zinc-blende BN, O replacing N (ON), q = +1, defect density 1×10²⁰ cm⁻³, without phonon-carrier scattering; r2SCAN + T-matrix and Boltzmann transport (remark: this method missed its lab check on dopants that give free carriers); lattice thermal conductivity κL at 300 K in the mass-only approximation for defect scattering 806 W/(m K)
TiSi2 [Fddd, no. 70], 0.2 at.% Si-rich, lattice parameters ordered a < b < c; r2SCAN + dilute-defect thermodynamics (remark: this method missed its lab check on diffusion in compounds; a lower path may exist); effective activation energy for divacancy-mediated diffusion along the b axis at 300 °C (formation + migration) 5.05 eV